| compound | space group | case | theory | result |
|---|---|---|---|---|
| tetragonal Co₂HoSi₂(101) slab | I4/mmm | Ho termination above Co and, on the other side, Co termination above Si | r²SCAN | mean E_surf 2.41 J/m2; half the trace of the mean surface stress tensor (tensile positive) 0.9 N/m |
| Ti2Pt2GaBi | I-42d | (112) surface, ending in Ti over Ti and Pt and, on the other side, ending in GaBi over Pt | r²SCAN | mean E_surf 1.43 J/m2; half the trace of the mean surface stress tensor (tensile positive) 0.6 N/m |
| tetragonal Bi₃O₂S₃(118) slab | I4/mmm | S termination above Bi, Bi and O₂S₂, from the bulk band edges | r2SCAN+rVV10 | EA 4.05 eV |
| tetragonal AlGaCu₂Se₄(102) slab | I4̄2m | AlGaCu2Se4 termination above AlGaCu2Se4, from the bulk band edges | HSE06 | EA 4.30 eV |
| D03 Fe₃Ge(111) slab | - | Fe termination above Fe and Fe and, on the other side, Ge termination above Fe | r²SCAN | mean E_surf 1.95 J/m2; half the trace of the mean surface stress tensor (tensile positive) 1.5 N/m |
| Ru2O5 | C2/c | (001) surface, ending in O over O | r²SCAN | Ru magnetic moment (topmost sites, within atomic spheres) 0.37 μB |
| monoclinic C₅H₁₀Ag₂N₄S₂ | P2/c | - | r2SCAN+rVV10 | layer exfoliation energy 24.3 meV/Å²; energy of exfoliation 43 meV per atom; ionization potential (IP) of the isolated layer 4.68 eV; electron affinity (EA) of a single layer 1.30 eV |
| monoclinic BeSiAsP | Cc | As vacancy (V_As) | r2SCAN with HSE06 band edges | (0/+1) defect level above the top of the valence band 0.82 eV; (0/+1) defect level below the bottom of the conduction band 0.89 eV; (-1/0) defect level above the top of the valence band 1.51 eV; (-1/0) defect level below the bottom of the conduction band 0.20 eV |